Simulation summary

With r²SCAN+rVV10, we obtain for a wurtzite AlN(0001) capacitor with shorted TaC(110) electrodes (8 cation planes thick, rock-salt TaC strained to fit the film, abrupt single-domain model, at the interface that the polarization points away from) (remark: not checked against measurements; an electrode reconstructed) an areal density of contacts from the film's N to the electrode's C of 2.4 per nm², a shortest length of contacts from the film's N to the electrode's C of 1.47 Å, a mean length of contacts from the film's N to the electrode's C of 1.50 Å, an areal density of contacts from the film's N to the electrode's Ta of 12.0 per nm², a shortest length of contacts from the film's N to the electrode's Ta of 2.16 Å and a mean length of contacts from the film's N to the electrode's Ta of 2.43 Å.

With ωB97M-V/SMD//B3LYP-D4, we obtain for Ga-As scission by HOAc (aqueous, GaAs modeled as the cluster Ga(OH)2(H2O)-AsH2) (3 further explicit waters, etchant at 1 mol/L, a path on which the metal first binds the new group) (remark: this method missed its lab check; includes the metal's uptake of water; the metal may hold too few waters) a Gibbs energy of the first intermediate relative to the separated reactants (with the bond whole and a new group other than water on the metal, 25 °C) of -16.6 kJ/mol and a Gibbs energy of the second transition state relative to the separated reactants (H transfer, 25 °C) of 60.9 kJ/mol.

Calculations on ZrN (Fm-3m) (in uniaxial strain normal to (110), lateral lattice held) with RPBE (remark: past the first instability in r2SCAN) yield a true tensile stress (at 18% tensile strain) of 40.2 GPa, a true tensile stress (at 21% tensile strain) of 42.2 GPa, a true tensile stress (at 24% tensile strain) of 43.2 GPa, a true tensile stress (at 27% tensile strain) of 43.4 GPa, a true tensile stress (at 30% tensile strain) of 43.2 GPa and a true tensile stress (at 33% tensile strain) of 42.7 GPa.

Calculations on Si on Hf's site in HfSiO4 (I41/amd) (net spin 2 μB at charge +2 and 1 μB at charge +1) with r2SCAN (remark: the same atoms are lower as another defect; one charge would lose its carrier to a band) yield a mass-weighted displacement ΔQ between the charge states (+2/+1) of 1.93 amu^½ Å and a largest displacement of an atom between the charge states (+2/+1) of 0.12 Å.

Calculations on an adsorbed Pt4 cluster on the basal plane of monolayer 1T-PtSe2 (lowest form found, unreacted with the surface) with rev-vdW-DF2 (remark: the same calculation in r2SCAN+rVV10 missed its lab check; rests on an intact structure that is metastable against reacting with the surface) yield a binding energy per atom against isolated adatoms (positive if bound) of 0.81 eV, an energy to detach one atom as an isolated adatom of 1.50 eV, an energy per atom relative to the bulk metal of 1.88 eV and an energy to split into adsorbed clusters of 2 and 2 atoms of 2.02 eV.

With r²SCAN ΔSCF on r²SCAN+rVV10 geometries, we obtain for an N atom (bonded to 2 C and Sn; N-C 1.44 to 1.45 Å, N-Sn 2.03 Å; one of 2 alike) of intact adsorbed Sn(NMe2)4 on clean (100) surface of TiN (coverage 0.86 per nm²) (remark: not checked against measurements; at best metastable, as a reacted form is lower) an initial-state part of the N 1s shift (relative to N bonded to 2 C and Sn in gaseous Sn(NMe2)4, after adding the adsorbate-free surface's work function) of 0.75 eV.

Calculations on Li_Al–Sc_Al in w-aluminum nitride (charge 0, spin 1, about Cs symmetry, nucleus: Al with 4 N at 1.87 to 1.91 Å, 1.91 Å from the atom with the most spin, mean of 2 alike) with PBEsol on HSE06 geometries yield a quadrupole coupling eQVzz/h of ²⁷Al of 4.80 MHz and a net spin on the atom (in its Voronoi cell) of 0.004 electrons.

With r²SCAN ΔSCF on r²SCAN+rVV10 geometries, we obtain for a C atom (bonded to 4 C) of intact adsorbed dicobalt hexacarbonyl tert-butylacetylene on clean C54-TiSi2(001) (coverage 0.64 per nm²) (remark: its lab check passed, but had no case like this; the thin slab distorts; the surface is metastable, as it has a lower form; partly dissociated, with a bond stretched by over 18%; a charge-transfer final state, so the main line may lie higher) a core-level C 1s binding energy (from the Fermi level, calibrated to one measured line) of 285.19 eV.

With HISS, we obtain for O_i in a melt-quenched a-InGaZnO4 model, dT/dt = -270 K/ps during the quench (remark: a learned potential made the glass; not checked against measurements; it may sooner change its charge at some sites; a lower hop is often missed) a standard deviation over sites of the lowest single-hop barrier (charge -2, the spare oxide ion moves on) of 0.37 eV.

Calculations on an unsupported nanowire of diameter 1.02 nm with its axis along [100], made of cubic Nb3Al (triniobium aluminide) (Pm-3n) (24 atoms per repeat, as Al6Nb18, 300 K, current along the wire) with r2SCAN (remark: not checked against measurements; magnetic here, unlike the bulk, perhaps spuriously) yield a ballistic conductance of 3.02 G₀, a ballistic conductance per cross-sectional area of 0.288 ×10¹⁵ S/m², a ratio to the bulk's ballistic conductance per area of 0.298, a ratio to the bulk's conductivity (at the same constant relaxation time) of 0.215 and a share of the ballistic conductance in the majority spin channel of 75 %.

Calculations on F_O–F_O in cubic yttrium oxide (Ia-3) (charge +1, spin 1/2, about C1 symmetry, nucleus: F with 4 Y at 2.29 to 2.42 Å, part of the defect, 2.42 Å from the atom with the most spin) with r²SCAN on HSE06 geometries (remark: this charge is never the stable one) yield a net spin on the atom (in its Voronoi cell) of 0.089 electrons.

Calculations on the reaction O-H* + GeCl4 + MeNH2 → O-GeCl3* + MeNH2·HCl (first ligand exchange) on α-cristobalite SiO2(101) with 4.9 single silanols per nm² (1.63 nm² cell) with HSE06-D3(BJ)//r²SCAN+rVV10 yield a theoretical gap of the thin slab with its surface states (before the step) of 7.75 eV, a highest occupied level of the slab (before the step, relative to vacuum) of -9.19 eV, a lowest unoccupied level of the slab (before the step, relative to vacuum) of -1.44 eV, a theoretical gap of the thin slab with its surface states (after the step, with any gaseous product gone) of 6.17 eV, a highest occupied level of the slab (after the step, with any gaseous product gone, relative to vacuum) of -8.94 eV and a lowest unoccupied level of the slab (after the step, with any gaseous product gone, relative to vacuum) of -2.77 eV.

With rev-vdW-DF2, we obtain for COOH* → CO2* + H* over the clean Al-terminated D023-ZrAl3(110) surface (remark: this method missed its lab check) an activation barrier from the adsorbed reactant of 1.23 eV.

With PBEsol on HSE06 geometries, we obtain for Ag on Ga's site in wurtzite GaN (P63mc) (charge +1, spin 3/2, about C3v symmetry, nucleus: Ga with 4 N at 1.93 to 1.96 Å, 3.24 Å from the atom with the most spin, mean of 3 alike) (remark: the isotropic part lacks core polarization) an isotropic ⁶⁹Ga hyperfine coupling a of -16.6 MHz and an axial ⁶⁹Ga hyperfine coupling b (A∥ = a + 2b) of 0.97 MHz.

With r2SCAN, we obtain for an O atom (bonded to 1 In, 1 Ga and 1 Zn; 2.91 Å from the defect) at an O vacancy holding two H (charge +2; as one H on metal and a hydroxyl; the missing O was bonded to 2 Ga and 1 Zn; nearest metals Ga at 1.8 Å, Ga at 1.9 Å, Zn at 2.6 Å, Zn at 3.2 Å and Ga at 3.4 Å) in non-crystalline In–Ga–Zn oxide with [In]:[Ga]:[Zn] = 1:3:6 (remark: not checked against measurements; a learned potential made the glass; without the cell's charged background, about 0.2 eV higher per unit of positive charge; with the core hole its sign may differ) an initial-state O 1s binding-energy shift (relative to its element's mean in the defect-free film) of -0.01 eV and an initial-state O 1s binding-energy shift (relative to the same atom without the defect) of 0.18 eV.

Calculations on the point defect Ni_Mg in tetragonal MgZnSe2 (P-4m2) (an ordered alloy, with the pure elements as reservoirs) with rev-vdW-DF2 with HSE06 band edges (remark: not checked against measurements) yield a formation energy with Fermi level in mid gap of 2.94 eV and a most stable charge with Fermi level in mid gap of 0.00 e.

Calculations on the aqueous conversion of [Ce(C3H2O4)3(H2O)2]³⁻ (distorted square antiprismatic, doublet, ligand bound by 6 carboxyl O) to [Ce(C3H2O4)3]³⁻ (octahedral, doublet, ligand bound by 6 carboxyl O) (balanced by liquid water; ligand, in any protonation state: malonate) with LC-ωPBE-D3(BJ)/SMD//B3LYP-D4 with no outer waters (remark: not checked against measurements) yield a standard Gibbs energy change at 25 °C of -10.2 kJ/mol.

Calculations on the first transition state in the aqueous cleavage of the Si-Si bond of SiH3-SiH3 (a cluster model of silicon) by HF2⁻ (no further explicit waters, etchant at 1 mol/L, associative path; at this point: Si-F forms) with B3LYP-D4/C-PCM yield a Si-Si distance (bond to the leaving group) of 2.349 Å, a magnitude of the imaginary frequency of 189 cm-1, a Si-F distance (forming bond) of 1.800 Å and an angle between the forming bond and the bond to the leaving group of 94 degrees.

Calculations on the bond-breaking step AlH(CH3)2I* → AlH(CH3)I* + CH3* on the Al/Cu-terminated (101) slab of θ-CuAl2 with harmonic transition-state theory on r²SCAN+rVV10//rev-vdW-DF2 (remark: the same calculation in rev-vdW-DF2 missed its lab check on barriers; a bond is so stretched that an adsorbate may be little more than its pieces; the surface itself rearranges; the barrier may be far too high, as the path may not begin at the reactant's lowest pose) yield a log10 of the forward rate constant in s⁻¹ (200 °C) of 1.5, a log10 of the forward rate constant in s⁻¹ (300 °C) of 3.3 and a log10 of the forward rate constant in s⁻¹ (400 °C) of 4.6.

Calculations on InGaZnO4:Ta (R3m) at a doping concentration of 7.7×10²⁰ cm⁻³ (6.25% of Zn replaced) (crystal with Ga and Zn in separate layers, periodic array of neutral dopants, at the undoped r2SCAN lattice, site symmetry m, no spin-orbit coupling) with r2SCAN (remark: not checked against measurements) yield a mean energy of the Ta d level in the conduction band (above the valence band edge) of 4.07 eV, a bottom of the Ta d level in the conduction band (above the valence band edge) of 3.99 eV, a top of the Ta d level in the conduction band (above the valence band edge) of 4.17 eV, a filling of the Ta d level in the conduction band of 0.0 % and a share on Ta of the Ta d level in the conduction band of 56 %.

With HSE06 on r²SCAN geometries, we obtain for cubic BN (F-43m) with S on 3.12% of the N sites (2.7×10²¹ cm⁻³) (periodic array of neutral dopants, at the undoped r2SCAN lattice, no spin-orbit coupling) (remark: not checked against measurements) a number of free electrons per dopant of 1 and a theoretical band gap of the undoped host of 5.785 eV.

With r2SCAN, we obtain for (0001) cleavage with Ta replacing Ru atoms at the fracture plane in hexagonal Ru (ruthenium) (P63/mmc) (3.95 Ta per nm² or 1 per 4 primitive cells of the plane, neutral cell, cut between atomic planes 2.13 Å apart, with Ta on the relaxed surface after cleaving) a Bader charge of Ta of 1.23 e, a shortest Ta-Ru distance of 2.66 Å and a height of Ta above the outermost host atom of 0.06 Å.

Calculations on an O vacancy near the interface of HfO2/SiO2 on Si0.75Ge0.25(001) strained to Si (0.3 Å into the Si0.75Ge0.25 from interface 1, the upper (001) face of Si0.75Ge0.25 against SiO2, total charge 0, reaction: Si-Si + H2S → Si-SH + H-Si) with RPBE (remark: one path at one site in one model; an end point may not be fully relaxed; more than one step, with one saddle converged; not checked against measurements) yield an energy of the transition state relative to the neutral site alone and H2S in the gas of 1.42 eV.

Calculations on the point defect C_Si in diamond cubic silicon (neutral) with HSE06 (partly with r²SCAN force constants) + T-matrix (remark: not checked against measurements) yield a lowest resonant phonon-scattering frequency (sharp or broad, from the scattering phase shifts) of 7.1 THz.

With r²SCAN+rVV10, we obtain for the reaction N(surface) + 3 HBr(g) → 3 Br(surface) + NH3(g) on rearranged form of bare β-Si3N4(0001), after replacing 0.7 N per nm² by 3 Br each (1.50 nm² cell) (remark: not checked against measurements; a rebuilt layer, which a real surface needn't reach; its edge-sharing tetrahedra may be unusually reactive) a mean reaction energy (from zero up to this coverage) of -6.45 eV.

Calculations on a single Ni atom adsorbed at the B step edge (triangular microfacet) of Pd(111) with RPBE (remark: the same calculation in r2SCAN+rVV10 missed its lab check on metal adatoms; the slab's magnetism may be an artefact) yield an adsorption energy at the step's foot, from the free atom (negative if bound) of -3.575 eV.

Calculations on the aqueous conversion of [Sc(C4H5O6)(H2O)6]²⁺ (dodecahedral, singlet, ligand bound by 1 alcohol OH and 1 carboxyl O, protonated at alcohol O, carboxyl O and coordinated alcohol O) to [Sc(C4H5O6)(H2O)7]²⁺ (square antiprismatic, singlet, ligand bound by 1 carboxyl O, protonated at alcohol O ×2 and carboxyl O) (balanced by liquid water; ligand, in any protonation state: L-tartrate) with LC-ωPBE-D3(BJ)/SMD//B3LYP-D4 with no outer waters (remark: not checked against measurements) yield a standard Gibbs energy change at 25 °C of 14.9 kJ/mol.

Calculations on Sc on Si's site in 3C-SiC (F-43m) (3C polytype, charge 0, spin 1/2, about C3v symmetry, nucleus: Si with 4 C at 1.87 to 1.88 Å, 1.87 Å from the atom with the most spin, mean of 3 alike) with DD-PBE0 on HSE06 geometries yield a net spin on the atom (in its Voronoi cell) of 0.004 electrons.

With r²SCAN+rVV10, we obtain for antipolar orthorhombic (Pbca) HfO2 with Mg on 6.25% of the cation sites and Ta on 12.5% of the cation sites (stress-free, one quasi-random Hf26Ta4Mg2O64 cell) a mean Bader charge of Ta of 3.03 e, a mean Bader charge of Hf of 2.73 e, a mean Bader charge of Mg of 1.78 e and a mean Bader charge of O of -1.35 e.

With TASK, we obtain for interstitial O near the SiO2/Al0.25Ga0.75N interfaces on both polar faces (0.5 Å into the amorphous SiO2 from interface 2, the N face, (000-1), of Al0.25Ga0.75N against SiO2, bonded to 1 Ga + 1 Si at charge +2, bonded to 1 Ga + 1 Si at charge -2) (remark: one site in one model; includes a wider rearrangement of the stack; the defect moves or rebonds away from this site; not converged with the cell's size; the same calculation in HSE06 missed its lab check) a transition level above valence band of Al0.25Ga0.75N (+2/+1) of 0.45 eV.

With RPBE, we obtain for O at the Σ11 (113)[1-10] symmetric tilt grain boundary in fcc Al (1.08 solute atoms per nm²) (remark: the same calculation in r2SCAN missed its lab check) a segregation energy from its most stable site in bulk Al (negative if bound) (most stable site) of -0.09 eV.

Calculations on the reaction CH3N* → CH2N* + H* on Sc/Si-terminated ScSi(010) (axes c < a < b) with r²SCAN+rVV10//rev-vdW-DF2 (remark: the same calculation in rev-vdW-DF2 missed its lab check) yield an activation barrier from the adsorbed reactant of 0.77 eV.